First-principles data

| crystal | space group | system | theory | remark | result |
|---|---|---|---|---|---|
| Cu22 Mg1 Sr6 | Fm-3m, no. 225 | H_{i} defect | r2SCAN meta-GGA | - | binding energy of one added H atom 1.21 eV; volume that one added H atom takes up -6.1 Å³; change of the cell's net moment with one H atom added -0.64 μB |
| Co14 Mn4 V1 | P-1, no. 2 | H_{i} defect | r2SCAN meta-GGA | - | binding energy of one added H atom -0.33 eV; volume that one added H atom takes up 3.0 Å³; change of the cell's net moment with one H atom added 0.79 μB; net moment lost on adding one H atom -0.79 μB |
| Pt4 U3 | R-3, no. 148 | H_{i} defect | r2SCAN meta-GGA | - | binding energy of one added H atom -0.02 eV; volume that one added H atom takes up 3.7 Å³; change of the cell's net moment with one H atom added -0.22 μB |
| N2 Ta1 Ti1 | P6_3/mmc, no. 194 | H_{i} defect | r2SCAN meta-GGA | - | binding energy of one added H atom -1.45 eV; volume that one added H atom takes up 3.1 Å³; change of the cell's net moment with one H atom added -0.59 μB |
| Ga5 Ge1 Ti2 | Cmmm, no. 65 | H_{i} defect | r2SCAN meta-GGA | - | binding energy of one added H atom -0.93 eV; volume that one added H atom takes up 3.3 Å³; change of the cell's net moment with one H atom added 0.00 μB |
| TaMo5N9 | Cm | interstitial H | r2SCAN meta-GGA | in a cell of 30 atoms | binding energy of one added H atom 1.13 eV; volume that one added H atom takes up 1.2 Å³ |
| Na1 Pd2 | Fd-3m, no. 227 | H_{i} defect | r2SCAN meta-GGA | - | binding energy of one added H atom 0.28 eV; volume that one added H atom takes up 5.8 Å³; change of the cell's net moment with one H atom added 0.00 μB |
| Ga3 Tb1 | P6_3/mmc, no. 194 | H_{i} defect | r2SCAN meta-GGA | 4f moments left out | binding energy of one added H atom -0.50 eV; volume that one added H atom takes up 1.8 Å³; change of the cell's net moment with one H atom added 0.00 μB |
| Co1 Fe1 Pd1 | P4mm, no. 99 | H_{i} defect | r2SCAN meta-GGA | - | binding energy of one added H atom -0.07 eV; volume that one added H atom takes up 2.3 Å³; change of the cell's net moment with one H atom added -0.18 μB; net moment lost on adding one H atom 0.18 μB |
| orthorhombic LaCrO3 | - | H_{i} defect | r2SCAN meta-GGA | - | binding energy of one added H atom -2.63 eV; volume that one added H atom takes up 10.4 Å³; change of the cell's net moment with one H atom added 1 μB |
| Co1 Rh3 | P6_3/mmc, no. 194 | H_{i} defect | r2SCAN meta-GGA | - | binding energy of one added H atom -0.18 eV; volume that one added H atom takes up 2.1 Å³; change of the cell's net moment with one H atom added -0.06 μB; net moment lost on adding one H atom 0.06 μB |
| B2 C2 Y1 | P4/mbm, no. 127 | H_{i} defect | r2SCAN meta-GGA | - | binding energy of one added H atom -0.49 eV; volume that one added H atom takes up 2.6 Å³; change of the cell's net moment with one H atom added 0.00 μB |
| Ir24 Si11 Zn13 | P-3m1, no. 164 | H_{i} defect | r2SCAN meta-GGA | - | binding energy of one added H atom -1.06 eV; volume that one added H atom takes up 6.6 Å³; change of the cell's net moment with one H atom added 0.00 μB |
| Ga2 Mg1 N4 Sn1 | I-4, no. 82 | H_{i} defect | r2SCAN meta-GGA | may include the filling of a band | binding energy of one added H atom -1.80 eV |
| α-WB | I41/amd | interstitial H | r2SCAN meta-GGA | - | binding energy of one added H atom -1.79 eV; volume that one added H atom takes up 2.7 Å³; change of the cell's net moment with one H atom added 0.00 μB |
| Hf1 Mg1 N4 Zr2 | P6_3/mmc, no. 194 | H_{i} defect | r2SCAN meta-GGA | - | binding energy of one added H atom -0.41 eV; volume that one added H atom takes up 2.7 Å³; change of the cell's net moment with one H atom added 0.00 μB |
| Ge1 Ni6 P2 | P-62c, no. 190 | H_{i} defect | r2SCAN meta-GGA | - | binding energy of one added H atom -1.18 eV; volume that one added H atom takes up 3.9 Å³; change of the cell's net moment with one H atom added 0.00 μB |
| NiRhPt2 | P4/mmm | interstitial H | r2SCAN meta-GGA | - | binding energy of one added H atom -0.27 eV; volume that one added H atom takes up 2.7 Å³; change of the cell's net moment with one H atom added -0.87 μB; net moment lost on adding one H atom 0.87 μB |
| HfMoB4 | Immm | interstitial H | r2SCAN meta-GGA | - | binding energy of one added H atom -2.14 eV; volume that one added H atom takes up 3.0 Å³; change of the cell's net moment with one H atom added 0.00 μB |
| Co25 Fe2 Mn11 | P-1, no. 2 | H_{i} defect | r2SCAN meta-GGA | - | binding energy of one added H atom 0.04 eV; volume that one added H atom takes up 1.5 Å³; change of the cell's net moment with one H atom added -0.72 μB; net moment lost on adding one H atom 0.72 μB |
| As2 Tb1 Y1 | P4/mmm, no. 123 | H_{i} defect | r2SCAN+rVV10 | - | binding energy of one added H atom -0.83 eV; volume that one added H atom takes up 1.6 Å³ |
| Pt5 Sb1 Y10 | P4/nbm, no. 125 | H_{i} defect | r2SCAN meta-GGA | - | binding energy of one added H atom 1.19 eV; volume that one added H atom takes up 2.0 Å³; change of the cell's net moment with one H atom added -0.85 μB |
| B5 Ti2 W1 | Cmcm, no. 63 | H_{i} defect | r2SCAN meta-GGA | - | binding energy of one added H atom -1.53 eV; volume that one added H atom takes up 1.8 Å³; change of the cell's net moment with one H atom added 0.00 μB |
| B2 Ni1 Sc1 | Cmcm, no. 63 | H_{i} defect | r2SCAN meta-GGA | - | binding energy of one added H atom -0.42 eV; volume that one added H atom takes up 1.6 Å³; change of the cell's net moment with one H atom added 0.00 μB |
| Ga3 Ni2 Pt1 | Cmmm, no. 65 | H_{i} defect | r2SCAN meta-GGA | in a cell of 12 atoms | binding energy of one added H atom -0.55 eV; volume that one added H atom takes up 1.0 Å³ |
| Al2 Ru3 Si1 | Cmmm, no. 65 | H_{i} defect | r2SCAN meta-GGA | - | binding energy of one added H atom -0.52 eV; volume that one added H atom takes up 3.0 Å³; change of the cell's net moment with one H atom added 0.00 μB |
| Al4 Ba6 Mg19 | F-43m, no. 216 | H_{i} defect | r2SCAN meta-GGA | - | binding energy of one added H atom 1.01 eV; volume that one added H atom takes up -8.7 Å³; change of the cell's net moment with one H atom added -0.95 μB |
| beta-Ta2N | - | H_{i} defect | r2SCAN meta-GGA | - | binding energy of one added H atom -0.28 eV; volume that one added H atom takes up 0.9 Å³; change of the cell's net moment with one H atom added 0.00 μB |
| ordered Ga0.5Al0.5N | Pna2_1, no. 33 | H_{i} defect | r2SCAN meta-GGA | in a cell of 32 atoms | binding energy of one added H atom -2.85 eV; volume that one added H atom takes up 8.5 Å³ |
| Lu2 Ni1 Sn6 | Cmmm, no. 65 | H_{i} defect | r2SCAN meta-GGA | - | binding energy of one added H atom -0.33 eV; volume that one added H atom takes up 3.4 Å³; change of the cell's net moment with one H atom added 0.00 μB |
| Ge3 Ir2 Te3 | R-3, no. 148 | H_{i} defect | r2SCAN meta-GGA | may include the filling of a band | binding energy of one added H atom -1.11 eV |
| Hf1 Pd2 Sc2 Sn1 | I4_1/amd, no. 141 | H_{i} defect | r2SCAN meta-GGA | - | binding energy of one added H atom 0.81 eV; volume that one added H atom takes up 0.3 Å³; change of the cell's net moment with one H atom added 0.00 μB |